2H-WSe₂, nitrogen at the selenium position neighboring molybdenum at the tungsten position
functional: hybrid DFT (HSE06)
complex binding energy for (Mo(W)–N(Se)) (q = 0) from Mo(W) (q = 0) + N(Se) (q = 0) (isolated defects minus complex): -0.10 eV
complex binding energy for (Mo(W)–N(Se)) (q = -1) from Mo(W) (q = 0) + N(Se) (q = -1) (isolated defects minus complex): -0.12 eV

α-SnO, nitrogen at the oxygen position neighboring indium at the tin position
functional: hybrid DFT (HSE06)
remark: shallow levels aren't counted
maximum stable charge: 0 e
lowest stable charge state q_min: -2 e